Formula, Symmetry, Case, Theory, Result
orthorhombic In₃Pd₃Pt₃Sc₂Zr, Imm2, "+2% biaxial strain in the (100) plane, other dimensions held", r2SCAN meta-GGA, mean distance to the closest neighbouring atom 2.850 Å; shortest Pt–X distance (X in the first shell) 2.826 Å; maximum first-shell bond length around platinum 2.923 Å
Zn2TeSe, Cm, "+2.4% biaxial strain in the (001) plane, other dimensions held", DFT (PBEsol), mean distance to the closest neighbouring atom 2.512 Å; shortest Se–X distance (X in the first shell) 2.439 Å
CsKAuP, Ama2, on the lattice of RbKAuP, r2SCAN meta-GGA, "mean distance to the closest neighbouring atom 2.880 Å; ⟨dNN⟩ (Cs site, 15-fold coordination) 3.727 Å"
LaO2, I4/mmm, on the lattice of LaN2, r2SCAN meta-GGA, mean distance to the closest neighbouring atom 2.022 Å; average distance from the O site to its first coordination shell 1.965 Å
InB3Sb2As2, Amm2, "-4.5% biaxial strain in the (001) plane, other dimensions held", r2SCAN meta-GGA, mean distance to the closest neighbouring atom 2.180 Å; shortest In–X distance (X in the first shell) 2.430 Å; maximum first-shell bond length around indium 2.607 Å
tetragonal potassium niobate, -, "+2% uniaxial strain along [001], other dimensions held", r2SCAN meta-GGA, mean distance to the closest neighbouring atom 2.090 Å; shortest Nb–X distance (X in the first shell) 1.831 Å; maximum first-shell bond length around niobium 2.358 Å
trigonal ZnSr₂BaSi₂O₈, P3̄m1, "-2.25% biaxial strain in the (11-20) plane, other dimensions held", r2SCAN meta-GGA, mean distance to the closest neighbouring atom 1.826 Å; shortest O–X distance (X in the first shell) 1.588 Å; maximum first-shell bond length around oxygen 1.634 Å
RbCdP, P4/nmm, on the lattice of RbZnP, r2SCAN meta-GGA, "mean distance to the closest neighbouring atom 2.871 Å; ⟨dNN⟩ (Cd site, 4-fold coordination) 2.666 Å"